Compound; Symmetry; System; Theory; Remark; Weakest principal phosphorus-31 hyperfine coupling [MHz]; ³¹P A-tensor principal component of second-largest magnitude [MHz]; Largest-magnitude eigenvalue of A(³¹P) [MHz]
zinc-blende indium monophosphide; -; In-site Mn, charge -1, spin 5/2, about Td symmetry, nucleus: P with 4 In at 2.55 to 2.57 Å, 6.43 Å from the atom with the most spin, mean of 12 alike; HSE06; the isotropic part lacks core polarization; 2.82; 2.88; 4.10
zinc-blende GaP; F-43m; N on P's site next to O on P's site, charge 0, spin 1/2, about Cs symmetry, nucleus: P with 4 Ga at 2.35 to 2.38 Å, 5.51 Å from the atom with the most spin; HSE06; the isotropic part lacks core polarization; 34.7; 35.4; 47.3